First-principles data

Formula & Case & Functional & Remark & Result \\
\hline
gaseous Ta(O)Me & name: methyloxotantalum & binary-encounter-Bethe (BEB) theory on G0W0 levels//ωB97X-D3(BJ) & not checked against measurements; spin-contaminated & ⟨σ_ion v⟩ for Maxwellian electrons at kT_e = 2 eV 8.7e-16 m³/s; ⟨σ_ion v⟩ for Maxwellian electrons at kT_e = 3 eV 4.6e-15 m³/s; ⟨σ_ion v⟩ for Maxwellian electrons at kT_e = 5 eV 2.2e-14 m³/s; ⟨σ_ion v⟩ for Maxwellian electrons at kT_e = 10 eV 9e-14 m³/s \\
gaseous MgCp(tBu) & name: (tert-butyl)(cyclopentadienyl)magnesium & binary-encounter-Bethe (BEB) theory on Hartree-Fock orbitals with an ωB97M-V threshold & not checked against measurements & ⟨σ_ion v⟩ for Maxwellian electrons at kT_e = 2 eV 1.2e-15 m³/s; ⟨σ_ion v⟩ for Maxwellian electrons at kT_e = 3 eV 7.3e-15 m³/s; ⟨σ_ion v⟩ for Maxwellian electrons at kT_e = 5 eV 3.9e-14 m³/s; ⟨σ_ion v⟩ for Maxwellian electrons at kT_e = 10 eV 1.8e-13 m³/s \\
gaseous MoI4 & name: molybdenum tetraiodide & binary-encounter-Bethe (BEB) theory on G0W0 levels//ωB97X-D3(BJ) & not checked against measurements & ⟨σ_ion v⟩ for Maxwellian electrons at kT_e = 2 eV 1.6e-15 m³/s; ⟨σ_ion v⟩ for Maxwellian electrons at kT_e = 3 eV 1.1e-14 m³/s; ⟨σ_ion v⟩ for Maxwellian electrons at kT_e = 5 eV 6.1e-14 m³/s; ⟨σ_ion v⟩ for Maxwellian electrons at kT_e = 10 eV 2.6e-13 m³/s \\
gaseous Hf(OMe) & name: methoxohafnium & binary-encounter-Bethe (BEB) theory on Hartree-Fock orbitals with an ωB97M-V threshold & not checked against measurements; its ionization threshold is unsure & ⟨σ_ion v⟩ for Maxwellian electrons at kT_e = 2 eV 2.9e-15 m³/s; ⟨σ_ion v⟩ for Maxwellian electrons at kT_e = 5 eV 3.9e-14 m³/s \\
gaseous Sc(NH2)(OEt)2 & name: amidodiethoxoscandium & binary-encounter-Bethe (BEB) theory on Hartree-Fock orbitals with an ωB97M-V threshold & not checked against measurements & ⟨σ_ion v⟩ for Maxwellian electrons at kT_e = 2 eV 4.2e-16 m³/s; ⟨σ_ion v⟩ for Maxwellian electrons at kT_e = 3 eV 3.4e-15 m³/s; ⟨σ_ion v⟩ for Maxwellian electrons at kT_e = 5 eV 2.3e-14 m³/s; ⟨σ_ion v⟩ for Maxwellian electrons at kT_e = 10 eV 1.3e-13 m³/s \\
gaseous Ti(NCO)(NMe2)3 & name: tris(dimethylamido)(isocyanato)titanium & binary-encounter-Bethe (BEB) theory on Hartree-Fock orbitals with an ωB97M-V threshold & not checked against measurements & ⟨σ_ion v⟩ for Maxwellian electrons at kT_e = 2 eV 1.1e-15 m³/s; ⟨σ_ion v⟩ for Maxwellian electrons at kT_e = 3 eV 7.1e-15 m³/s; ⟨σ_ion v⟩ for Maxwellian electrons at kT_e = 5 eV 4e-14 m³/s; ⟨σ_ion v⟩ for Maxwellian electrons at kT_e = 10 eV 2e-13 m³/s \\
gaseous WHF5 & name: pentafluorohydridotungsten & binary-encounter-Bethe (BEB) theory on G0W0 levels//ωB97X-D3(BJ) & not checked against measurements & ⟨σ_ion v⟩ for Maxwellian electrons at kT_e = 2 eV 2.9e-17 m³/s; ⟨σ_ion v⟩ for Maxwellian electrons at kT_e = 3 eV 4.7e-16 m³/s; ⟨σ_ion v⟩ for Maxwellian electrons at kT_e = 5 eV 5.4e-15 m³/s; ⟨σ_ion v⟩ for Maxwellian electrons at kT_e = 10 eV 4.3e-14 m³/s \\
gaseous Y(SH) & name: (sulfanyl)yttrium & binary-encounter-Bethe (BEB) theory on G0W0 levels//ωB97X-D3(BJ) & not checked against measurements & ⟨σ_ion v⟩ for Maxwellian electrons at kT_e = 2 eV 2.9e-15 m³/s; ⟨σ_ion v⟩ for Maxwellian electrons at kT_e = 3 eV 1.2e-14 m³/s; ⟨σ_ion v⟩ for Maxwellian electrons at kT_e = 5 eV 4.3e-14 m³/s; ⟨σ_ion v⟩ for Maxwellian electrons at kT_e = 10 eV 1.3e-13 m³/s \\
gaseous BrF3 & name: bromine trifluoride & binary-encounter-Bethe (BEB) theory on G0W0 levels//ωB97X-D3(BJ) & not checked against measurements & ⟨σ_ion v⟩ for Maxwellian electrons at kT_e = 2 eV 3.4e-17 m³/s; ⟨σ_ion v⟩ for Maxwellian electrons at kT_e = 3 eV 4.6e-16 m³/s; ⟨σ_ion v⟩ for Maxwellian electrons at kT_e = 5 eV 4.5e-15 m³/s; ⟨σ_ion v⟩ for Maxwellian electrons at kT_e = 10 eV 3.3e-14 m³/s \\
gaseous NiCl2 & name: nickel dichloride & binary-encounter-Bethe (BEB) theory on G0W0 levels//ωB97X-D3(BJ) & not checked against measurements & ⟨σ_ion v⟩ for Maxwellian electrons at kT_e = 2 eV 1.5e-16 m³/s; ⟨σ_ion v⟩ for Maxwellian electrons at kT_e = 3 eV 1.5e-15 m³/s; ⟨σ_ion v⟩ for Maxwellian electrons at kT_e = 5 eV 1.1e-14 m³/s; ⟨σ_ion v⟩ for Maxwellian electrons at kT_e = 10 eV 6.3e-14 m³/s \\
gaseous GeMe3(SiCl3) & name: trimethyl(trichlorosilyl)germane & binary-encounter-Bethe (BEB) theory on G0W0 levels//ωB97X-D3(BJ) & not checked against measurements & ⟨σ_ion v⟩ for Maxwellian electrons at kT_e = 2 eV 5.3e-16 m³/s; ⟨σ_ion v⟩ for Maxwellian electrons at kT_e = 3 eV 4.9e-15 m³/s; ⟨σ_ion v⟩ for Maxwellian electrons at kT_e = 5 eV 3.5e-14 m³/s; ⟨σ_ion v⟩ for Maxwellian electrons at kT_e = 10 eV 1.9e-13 m³/s \\
gaseous YH(OMe)2 & name: hydridodimethoxoyttrium & binary-encounter-Bethe (BEB) theory on G0W0 levels//ωB97X-D3(BJ) & not checked against measurements & ⟨σ_ion v⟩ for Maxwellian electrons at kT_e = 2 eV 6e-16 m³/s; ⟨σ_ion v⟩ for Maxwellian electrons at kT_e = 3 eV 4.2e-15 m³/s; ⟨σ_ion v⟩ for Maxwellian electrons at kT_e = 5 eV 2.4e-14 m³/s; ⟨σ_ion v⟩ for Maxwellian electrons at kT_e = 10 eV 1.1e-13 m³/s \\
gaseous RuHF2 & name: difluorohydridoruthenium & binary-encounter-Bethe (BEB) theory on G0W0 levels//ωB97X-D3(BJ) & not checked against measurements & ⟨σ_ion v⟩ for Maxwellian electrons at kT_e = 2 eV 1e-16 m³/s; ⟨σ_ion v⟩ for Maxwellian electrons at kT_e = 3 eV 1e-15 m³/s; ⟨σ_ion v⟩ for Maxwellian electrons at kT_e = 5 eV 8e-15 m³/s; ⟨σ_ion v⟩ for Maxwellian electrons at kT_e = 10 eV 4.7e-14 m³/s \\
gaseous BH2F & name: fluoroborane & binary-encounter-Bethe (BEB) theory on G0W0 levels//ωB97X-D3(BJ) & not checked against measurements & ⟨σ_ion v⟩ for Maxwellian electrons at kT_e = 2 eV 2e-17 m³/s; ⟨σ_ion v⟩ for Maxwellian electrons at kT_e = 3 eV 2.6e-16 m³/s; ⟨σ_ion v⟩ for Maxwellian electrons at kT_e = 5 eV 2.5e-15 m³/s; ⟨σ_ion v⟩ for Maxwellian electrons at kT_e = 10 eV 1.8e-14 m³/s \\
gaseous Fe(C4H6) & name: (butadiene)iron & binary-encounter-Bethe (BEB) theory on G0W0 levels//ωB97X-D3(BJ) & not checked against measurements & ⟨σ_ion v⟩ for Maxwellian electrons at kT_e = 2 eV 1.1e-15 m³/s; ⟨σ_ion v⟩ for Maxwellian electrons at kT_e = 3 eV 5.7e-15 m³/s; ⟨σ_ion v⟩ for Maxwellian electrons at kT_e = 5 eV 2.7e-14 m³/s; ⟨σ_ion v⟩ for Maxwellian electrons at kT_e = 10 eV 1.2e-13 m³/s \\
gaseous NiI2 & name: nickel diiodide & binary-encounter-Bethe (BEB) theory on G0W0 levels//ωB97X-D3(BJ) & not checked against measurements & ⟨σ_ion v⟩ for Maxwellian electrons at kT_e = 2 eV 6.3e-16 m³/s; ⟨σ_ion v⟩ for Maxwellian electrons at kT_e = 3 eV 4.7e-15 m³/s; ⟨σ_ion v⟩ for Maxwellian electrons at kT_e = 5 eV 2.7e-14 m³/s; ⟨σ_ion v⟩ for Maxwellian electrons at kT_e = 10 eV 1.2e-13 m³/s \\
gaseous TeF5 & name: tellurium pentafluoride & binary-encounter-Bethe (BEB) theory on G0W0 levels//ωB97X-D3(BJ) & not checked against measurements & ⟨σ_ion v⟩ for Maxwellian electrons at kT_e = 2 eV 2.3e-17 m³/s; ⟨σ_ion v⟩ for Maxwellian electrons at kT_e = 3 eV 3.9e-16 m³/s; ⟨σ_ion v⟩ for Maxwellian electrons at kT_e = 5 eV 4.6e-15 m³/s; ⟨σ_ion v⟩ for Maxwellian electrons at kT_e = 10 eV 3.8e-14 m³/s \\
gaseous Si(SiH3)Cl & name: chloro(silyl)silicon & binary-encounter-Bethe (BEB) theory on G0W0 levels//ωB97X-D3(BJ) & not checked against measurements & ⟨σ_ion v⟩ for Maxwellian electrons at kT_e = 2 eV 5.5e-16 m³/s; ⟨σ_ion v⟩ for Maxwellian electrons at kT_e = 3 eV 3.8e-15 m³/s; ⟨σ_ion v⟩ for Maxwellian electrons at kT_e = 5 eV 2.2e-14 m³/s; ⟨σ_ion v⟩ for Maxwellian electrons at kT_e = 10 eV 1e-13 m³/s \\
gaseous TeH(OtBu) & name: (tert-butoxo)hydridotellurium & binary-encounter-Bethe (BEB) theory on G0W0 levels//ωB97X-D3(BJ) & not checked against measurements & ⟨σ_ion v⟩ for Maxwellian electrons at kT_e = 2 eV 7.9e-16 m³/s; ⟨σ_ion v⟩ for Maxwellian electrons at kT_e = 3 eV 5.2e-15 m³/s; ⟨σ_ion v⟩ for Maxwellian electrons at kT_e = 5 eV 3e-14 m³/s; ⟨σ_ion v⟩ for Maxwellian electrons at kT_e = 10 eV 1.4e-13 m³/s \\
gaseous YCl3(NH3) & name: amminetrichloroyttrium & binary-encounter-Bethe (BEB) theory on G0W0 levels//ωB97X-D3(BJ) & not checked against measurements & ⟨σ_ion v⟩ for Maxwellian electrons at kT_e = 2 eV 4.4e-16 m³/s; ⟨σ_ion v⟩ for Maxwellian electrons at kT_e = 3 eV 4e-15 m³/s; ⟨σ_ion v⟩ for Maxwellian electrons at kT_e = 5 eV 2.7e-14 m³/s; ⟨σ_ion v⟩ for Maxwellian electrons at kT_e = 10 eV 1.3e-13 m³/s \\
gaseous Sb(NH2) & name: amidoantimony & binary-encounter-Bethe (BEB) theory on G0W0 levels//ωB97X-D3(BJ) & not checked against measurements; a ground state's spin is unsure & ⟨σ_ion v⟩ for Maxwellian electrons at kT_e = 2 eV 8e-16 m³/s; ⟨σ_ion v⟩ for Maxwellian electrons at kT_e = 3 eV 4.4e-15 m³/s; ⟨σ_ion v⟩ for Maxwellian electrons at kT_e = 5 eV 2e-14 m³/s; ⟨σ_ion v⟩ for Maxwellian electrons at kT_e = 10 eV 7.7e-14 m³/s \\
gaseous ZrCl4(NHMe2) & name: tetrachloro(dimethylamine)zirconium & binary-encounter-Bethe (BEB) theory on G0W0 levels//ωB97X-D3(BJ) & not checked against measurements & ⟨σ_ion v⟩ for Maxwellian electrons at kT_e = 2 eV 4.8e-16 m³/s; ⟨σ_ion v⟩ for Maxwellian electrons at kT_e = 3 eV 4.7e-15 m³/s; ⟨σ_ion v⟩ for Maxwellian electrons at kT_e = 5 eV 3.4e-14 m³/s; ⟨σ_ion v⟩ for Maxwellian electrons at kT_e = 10 eV 1.8e-13 m³/s \\
gaseous CoCp(PH3) & name: (cyclopentadienyl)(phosphine)cobalt & binary-encounter-Bethe (BEB) theory on G0W0 levels//ωB97X-D3(BJ) & not checked against measurements & ⟨σ_ion v⟩ for Maxwellian electrons at kT_e = 2 eV 1.4e-15 m³/s; ⟨σ_ion v⟩ for Maxwellian electrons at kT_e = 3 eV 7.5e-15 m³/s; ⟨σ_ion v⟩ for Maxwellian electrons at kT_e = 5 eV 3.7e-14 m³/s; ⟨σ_ion v⟩ for Maxwellian electrons at kT_e = 10 eV 1.6e-13 m³/s \\
gaseous TiCp(OMe)2 & name: (cyclopentadienyl)dimethoxotitanium & binary-encounter-Bethe (BEB) theory on Hartree-Fock orbitals with an ωB97M-V threshold & not checked against measurements & ⟨σ_ion v⟩ for Maxwellian electrons at kT_e = 2 eV 7.6e-16 m³/s; ⟨σ_ion v⟩ for Maxwellian electrons at kT_e = 3 eV 5e-15 m³/s; ⟨σ_ion v⟩ for Maxwellian electrons at kT_e = 5 eV 2.9e-14 m³/s \\
gaseous Ti(NH2)2 & name: diamidotitanium & binary-encounter-Bethe (BEB) theory on G0W0 levels//ωB97X-D3(BJ) & not checked against measurements & ⟨σ_ion v⟩ for Maxwellian electrons at kT_e = 2 eV 1e-15 m³/s; ⟨σ_ion v⟩ for Maxwellian electrons at kT_e = 3 eV 5.2e-15 m³/s; ⟨σ_ion v⟩ for Maxwellian electrons at kT_e = 5 eV 2.3e-14 m³/s; ⟨σ_ion v⟩ for Maxwellian electrons at kT_e = 10 eV 9.3e-14 m³/s \\